Simulation summary

Calculations on monoclinic Cu2CeSe3 (space group P2_1/m, no. 11) with r2SCAN+rVV10 yield a distance between the nearest copper and selenium atoms of 2.37 angstrom and a distance between the nearest cerium and selenium atoms of 2.77 angstrom. Calculations on hexagonal PtLuAs (space group P6_3/mmc, no. 194) with r2SCAN yield a distance between the nearest platinum and arsenic atoms of 2.47 angstrom, a distance between the nearest lutetium and platinum atoms of 2.96 angstrom and a distance between the nearest lutetium and arsenic atoms of 2.98 angstrom. Calculations on monoclinic NbBaCsO4 (space group P2_1/m, no. 11) with r2SCAN+rVV10 yield a distance between the nearest niobium and oxygen atoms of 1.84 angstrom, a distance between the nearest barium and oxygen atoms of 2.61 angstrom and a distance between the nearest cesium and oxygen atoms of 3.00 angstrom. With r2SCAN, we obtain for rhombohedral USc3Li4S8 (space group R-3m, no. 166) a distance between the nearest lithium and sulfur atoms of 2.60 angstrom, a distance between the nearest scandium and sulfur atoms of 2.61 angstrom and a distance between the nearest uranium and sulfur atoms of 2.72 angstrom. With r2SCAN+U+rVV10, we obtain for monoclinic V5MnCl12 (space group C2/m, no. 12) a distance between the nearest vanadium and chlorine atoms of 2.49 angstrom and a distance between the nearest manganese and chlorine atoms of 2.53 angstrom. With r2SCAN+rVV10, we obtain for hexagonal BiK2Cs4As (space group P-6m2, no. 187) a distance between the nearest potassium and arsenic atoms of 3.52 angstrom, a distance between the nearest potassium and bismuth atoms of 3.52 angstrom, a nearest-neighbour Cs–Cs distance of 3.75 angstrom and a distance between the nearest cesium and arsenic atoms of 3.83 angstrom. With r2SCAN+U, we obtain for monoclinic CeFr3F6 (space group C2/m, no. 12) a distance between the nearest cerium and fluorine atoms of 2.31 angstrom and a distance between the nearest francium and fluorine atoms of 2.98 angstrom. With r2SCAN, we obtain for orthorhombic HfPdKF7 (space group Pnna, no. 52) a distance between the nearest hafnium and fluorine atoms of 1.99 angstrom, a distance between the nearest palladium and fluorine atoms of 2.17 angstrom and a distance between the nearest potassium and fluorine atoms of 2.68 angstrom. With r2SCAN, we obtain for tetragonal Sn4Zn3AgLa2 (space group P-4m2, no. 115) a distance between the nearest zinc and tin atoms of 2.56 angstrom, a distance between the nearest silver and tin atoms of 2.77 angstrom and a distance between the nearest lanthanum and tin atoms of 3.52 angstrom. With r2SCAN, we obtain for orthorhombic IrK2S2 (space group Immm, no. 71) a distance between the nearest iridium and sulfur atoms of 2.34 angstrom and a distance between the nearest potassium and sulfur atoms of 3.27 angstrom. With r2SCAN+rVV10, we obtain for NH4BF4 (space group Pnma) a distance between the nearest nitrogen and hydrogen atoms of 1.02 angstrom and a distance between the nearest boron and fluorine atoms of 1.40 angstrom. Calculations on monoclinic LaCsGeSe4 (space group P2_1, no. 4) with r2SCAN+rVV10 yield a distance between the nearest germanium and selenium atoms of 2.33 angstrom, a distance between the nearest lanthanum and selenium atoms of 3.04 angstrom and a distance between the nearest cesium and selenium atoms of 3.56 angstrom.